First-principles data

C6H6AlIO2 [P-1] by SevenNet-0+D3(BJ) (machine-learned potential) -> volume per atom 11.5 Å³/atom
orthorhombic Sn$_3$SiC [Ima2, no. 46], P = 4 GPa by r²SCAN -> volume per atom 19.7 Å³/atom